DFT results

With r²SCAN+rVV10, we obtain for trigonal Mo2TeSe2S (P3m1, no. 156) a ⟨q_Bader⟩(Mo) of 1.02 e, a ⟨q_Bader⟩(Te) of -0.27 e, a ⟨q_Bader⟩(Se) of -0.54 e and a ⟨q_Bader⟩(S) of -0.70 e.